1. antiparallel bilayer of H-WTe2 on SnS2 in AbC CbC stacking, site letters run upward, cations lowercase and anions uppercase, layers constrained to equal in-plane lattice constants: r2SCAN+rVV10 (remark: not checked against measurements; rough, as the gap is nearly or fully closed) energy relative to AbC AcA stacking 85.23 meV per unit cell, d_int (distance between the layers' facing atomic planes) 3.971 angstrom, out-of-plane potential difference (top minus bottom, in vacuum) 177.1 mV
2. antiparallel bilayer of H-WTe2 on PtS2 in AbC CbC stacking, site letters run upward, cations lowercase and anions uppercase, layers constrained to equal in-plane lattice constants: optB86b-vdW (remark: not checked against measurements; sensitive to the choice of valence shells) energy relative to AbC AcA stacking 113.15 meV per unit cell, d_int (distance between the layers' facing atomic planes) 3.877 angstrom
3. antiparallel bilayer of H-WTe2 on HfS2 midway between AbC AcA and AbC BaB stacking, site letters run upward, cations lowercase and anions uppercase, layers constrained to equal in-plane lattice constants: rev-vdW-DF2 (remark: not checked against measurements; rough, as the gap is nearly or fully closed; sensitive to the choice of valence shells) energy relative to AbC AcA stacking 30.60 meV per unit cell, d_int (distance between the layers' facing atomic planes) 3.323 angstrom